aqueous conversion of [Sn(NH2OH)(H2O)4]²⁺ (roughly square pyramidal, singlet, ligand bound by 1 O on N, protonated at amine N) to [Sn(NH2OH)(H2O)5]²⁺ (pentagonal pyramidal, singlet, ligand bound by 1 O on N, protonated at amine N), balanced by liquid water; ligand, in any protonation state: hydroxylamine
functional: LC-ωPBE-D3(BJ)/SMD//B3LYP-D4 with no outer waters
remark: not checked against measurements
standard Gibbs energy change at 25 °C: 9.9 kJ/mol